Calculated properties

According to r2SCAN, anhydrous carnotite (KUVO6) has a B_0 of 37 GPa.
According to r2SCAN+rVV10, TlGa3(BO3)4 [R-3c] has a modulus of elasticity in shear of 88 GPa and a Young's modulus of 230 GPa.
According to r2SCAN, a (131) slab of orthorhombic WCoB3 [No. 63] (NM calculation) has an E_vac − E_F of 4.98 eV.
At the r2SCAN level, Mo4PdAu [P2/m] shows an average volume per atom of 15.8 Å³ per atom.
At the HSE06 level, rhombohedral SrCa2CdO4 [No. 166] shows a HSE06 conduction-band complexity factor of 1, a HSE06 electron effective mass along the lightest direction of 0.46 m_e, a m_e* (HSE06, heaviest direction) of 0.70 m_e, a smallest HSE06 direct gap between the first and second conduction bands near the band edge of 2.27 eV, an assured electron complexity factor (HSE06) of 1 and an assured HSE06 electron DOS effective mass of 0.50 m_e.
At the r2SCAN level, the (110) surface of Mo3Si4 [I4/mmm] shows an E_vac − E_F of 4.33 eV.
According to r2SCAN, monoclinic FeHf29N40 [No. 12] has a ρ of 10.56 g cm⁻³, an energy above the convex hull of competing phases of 34 meV/atom and a cohesive energy of 7.22 eV/atom.
At the PBEsol level, tetragonal ErSnTe [No. 129] (remark: 4f moments left out) shows a net spin moment of 0.00 μB per atom.